[PBE, for the best-conducting or the mean polarisation] ordered Mg0.6Hg0.4 (space group #127), wavelength: 250, thickness: 10: energy of the lowest plasmon for the best-conducting or the mean polarisation = 8.86 eV
[PBEsol, for the best-conducting or the mean polarisation] ThNTe (space group #129), wavelength: 633, thickness: 10: energy of the lowest plasmon for the best-conducting or the mean polarisation = 2.17 eV
[r²SCAN, for the best-conducting or the mean polarisation] HfZr2N3 (space group #139), wavelength: 633, thickness: 10: energy of the lowest plasmon for the best-conducting or the mean polarisation = 3.34 eV
[r²SCAN, for the best-conducting or the mean polarisation] ZrMoTc2 (space group #225): energy of the lowest plasmon for the best-conducting or the mean polarisation = 11.01 eV
[r²SCAN+rVV10, for the best-conducting or the mean polarisation] KTa2S4 (space group #10): energy of the lowest plasmon for the best-conducting or the mean polarisation = 2.52 eV
[r²SCAN, for the best-conducting or the mean polarisation] Ti2Ag2Al (space group #139) (remark: above a zero of ε1 at 1.46 eV that is too damped to count): energy of the lowest plasmon for the best-conducting or the mean polarisation = 12.45 eV
[r²SCAN+rVV10, for the best-conducting or the mean polarisation] B2 ThTe, wavelength: 633, thickness: 10: energy of the lowest plasmon for the best-conducting or the mean polarisation = 15.74 eV
[r²SCAN+rVV10, for the best-conducting or the mean polarisation] SrAuZn (space group #62): energy of the lowest plasmon for the best-conducting or the mean polarisation = 8.41 eV